We ran r2SCAN+rVV10 on bis(ethylcyclopentadienyl)ruthenium adsorbed on a full inhibitor layer of (dimethylamino)trimethylsilane (bound by SiMe3(NMe2) + H* → SiC3H9* + C2H7N; 2.5 per nm²) on a-Si₂N₂O with mixed termination (1.7 NH₂ + 3.4 OH + 3.4 NH per nm²) (1.18 nm² cell) (remark: not checked against measurements; one patch of a glass that a learned potential made; the slab has a lower form) and found that its molecular ΔE_ads (negative for binding) is -0.68 eV.
We ran rev-vdW-DF2//r2SCAN+rVV10 on GaCl3 adsorbed on a full inhibitor layer of aniline (bound by aniline + OH* → C6H6N* + H2O; 4.5 per nm²) on amorphous Al₂O₃ surface bearing 7.2 OH groups per nm² (1.11 nm² cell) (remark: not checked against measurements; one patch of a glass that a learned potential made; the slab has a lower form) and found that its molecular ΔE_ads (negative for binding) is -0.49 eV.
When bis(ethylcyclopentadienyl)ruthenium adsorbed on a full inhibitor layer of 1,3-diisopropylimidazol-2-ylidene (bound by IiPr → IiPr*; 1.3 per nm²) on Cu(111) (clean surface) (1.48 nm² cell) is calculated with r2SCAN+rVV10 (remark: not checked against measurements), the molecular ΔE_ads (negative for binding) is -0.81 eV.
We ran rev-vdW-DF2//r2SCAN+rVV10 on (cyclopentadienyl)tris(dimethylamido)hafnium adsorbed on Cl-terminated α-cristobalite SiO₂(101) (4.9 Cl/nm²) (1.63 nm² cell) (remark: not checked against measurements) and found that its molecular ΔE_ads (negative for binding) is -0.55 eV.
We ran HSE06-D3(BJ)//r2SCAN+rVV10 on (cyclopentadienyl)tris(dimethylamido)hafnium adsorbed on a full inhibitor layer of 1,2,4-triazole (bound by triazole + OH* → C2H2N3* + H2O; 4.2 per nm²), less one molecule per cell, on amorphous HfO₂ surface bearing 6.7 OH groups per nm² (1.19 nm² cell) (remark: not checked against measurements; one patch of a glass that a learned potential made) and found that its molecular ΔE_ads (negative for binding) is -1.13 eV.
We ran HSE06-D3(BJ)//r2SCAN+rVV10 on tricarbonyl(trimethylenemethane)ruthenium adsorbed on a full inhibitor layer of (dimethylamino)trimethylsilane (bound by SiMe3(NMe2) + H* → SiC3H9* + C2H7N; 2.8 per nm²) on hydroxylated wurtzite ZnO(0001) (5.6 bridging OH/nm²) (1.44 nm² cell) (remark: not checked against measurements; the polar slab has an unscreened field) and found that its molecular ΔE_ads (negative for binding) is -0.41 eV.
We ran rev-vdW-DF2//r2SCAN+rVV10 on Mo(CO)6 adsorbed on a full inhibitor layer of butanoic acid (bound by nPrCOOH → C4H7O2* + ½ H2; 5.6 per nm²) on clean (100)-oriented TiN surface (1.78 nm² cell) (remark: not checked against measurements) and found that its molecular ΔE_ads (negative for binding) is -0.37 eV.
When tris(tert-butoxy)(hydroxy)silane adsorbed on a full inhibitor layer of butanethiol (bound by BuSH → C4H9S* + ½ H2; 5.9 per nm²) on bare Mo(110) (1.54 nm² cell) is calculated with r2SCAN+rVV10 (remark: not checked against measurements), the molecular ΔE_ads (negative for binding) is -0.64 eV.
When MoCl5 adsorbed on a full inhibitor layer of bis(dimethylamino)dimethylsilane (bound by SiMe2(NMe2)2 + H* → SiC4H12N* + C2H7N; 2.0 per nm²) on amorphous MoO3 with 4.1 OH per nm² (a model of molybdenum's native oxide) (1.46 nm² cell) is calculated with HSE06-D3(BJ)//r2SCAN+rVV10 (remark: not checked against measurements; a structure isn't fully relaxed; one patch of a glass that a learned potential made), the molecular ΔE_ads (negative for binding) is -0.85 eV.
When bis(acetylacetonato)dioxomolybdenum adsorbed on a full inhibitor layer of acetic acid (bound by AcOH → C2H3O2* + ½ H2; 7.4 per nm²) on W(110) (clean surface) (1.48 nm² cell) is calculated with rev-vdW-DF2//r2SCAN+rVV10 (remark: not checked against measurements), the molecular ΔE_ads (negative for binding) is -0.70 eV.
When H2 adsorbed on amorphous Ta2O5 with 4.7 OH per nm², carrying the product of O-H* + RuCp2 → O-Ru(C5H5)* + CpH (1.27 nm² cell) is calculated with r2SCAN+rVV10 (remark: not checked against measurements; a bond of the adsorbed molecule is much longer than in the gas; one patch of a glass that a learned potential made; the reference surface relaxed to a lower form; the slab has a lower form), the molecular ΔE_ads (negative for binding) is -0.51 eV.
We ran r2SCAN+rVV10 on H2 adsorbed on Cu2O(100) with 5.6 bridging OH per nm² (a model of copper's native oxide), carrying the product of MoCp2H2 → MoH(C5H5)2* + H* (1.43 nm² cell) (remark: not checked against measurements) and found that its molecular ΔE_ads (negative for binding) is -0.09 eV.
We ran HSE06-D3(BJ)//r2SCAN+rVV10 on HfI4 adsorbed on (0001) surface of wurtzite CoO bearing 5.7 bridging OH groups per square nanometre, representing cobalt native oxide (1.40 nm² cell) (remark: not checked against measurements; includes a rearrangement of the surface) and found that its molecular ΔE_ads (negative for binding) is -4.49 eV.
We ran r2SCAN+rVV10 on tetrakis(dimethylamido)hafnium adsorbed on a full inhibitor layer of aniline (bound by aniline → C6H6N* + ½ H2; 4.0 per nm²) on (0001) face of ruthenium with atomic oxygen adsorbed in one of every four hcp hollows (2×2 periodicity) (1.76 nm² cell) (remark: not checked against measurements) and found that its molecular ΔE_ads (negative for binding) is -0.72 eV.
We ran HSE06-D3(BJ)//r2SCAN+rVV10 on H2 adsorbed on Si(100)-(2×1), with one H on each dimer atom, carrying the product of Si-H* + Mo(NMe2)4 → Si-Mo(NMe2)3* + HNMe2 (1.18 nm² cell) (remark: not checked against measurements; the precursor's own reaction is doubtful) and found that its molecular ΔE_ads (negative for binding) is -0.13 eV.
We ran ωB97M-V//r2SCAN+rVV10 on HfCl4 adsorbed on a full inhibitor layer of butanethiol (bound by BuSH + OH* → C4H9S* + H2O; 5.8 per nm²), less one molecule per cell, on hydroxylated hexagonal La2O3(0001), with 10.0 OH per nm² (1.20 nm² cell) (remark: not checked against measurements; the slab has a lower form; the surface has many forms, and lower ones may exist) and found that its molecular ΔE_ads (negative for binding) is -0.65 eV.
When (benzene)(1,3-cyclohexadiene)ruthenium adsorbed on bare cubic-phase TaN(100) with a distortion (1.54 nm² cell) is calculated with RPBE//r2SCAN+rVV10 (remark: not checked against measurements; a structure isn't fully relaxed; crowded by its periodic images; its electronic state is in doubt; the adsorbed molecule has a nearly broken bond; the ideal slab's distortion is peculiar to this cell), the molecular ΔE_ads (negative for binding) is 0.12 eV.